DFT results

MgCd2ZnSe4 (Pmm2) | r2SCAN | electron band mass 0.14 m_0
europium germanide EuGe₂ (I4/mmm, No. 139) | PBEsol | lowest optical-branch frequency at the BZ center (negative for an imaginary mode) 111.0 cm⁻¹